Simulation summary

With r2SCAN+rVV10, we obtain for Sn₂PbGeSe₂Te₂ (space group No. 6) (remark: doubtful: the cell and its end members may not have kept one structure) an energy of mixing from SnGeSeTe and SnPbSeTe in the P21/m structure of 8.222 meV/atom.